[r2SCAN+rVV10] tetragonal CuYSb2 in P4/nmm: elastic shear modulus = 31 GPa, Young's modulus = 82 GPa